Calculated properties

formula	system	functional	remark	quadrupole coupling eQVzz/h of ⁶⁹Ga [MHz]	net spin on the atom (in its Voronoi cell) [electrons]
hexagonal gallium(III) nitride	vacancy–sulfur defect pair (V_Ga–S_N), charge +1, spin 3/2, about C3v symmetry, nucleus: Ga with 4 N at 1.94 to 1.95 Å, 3.49 Å from the atom with the most spin, mean of 3 alike	r2SCAN on HSE06 geometries	the ground state is unsure	2.24	-0.001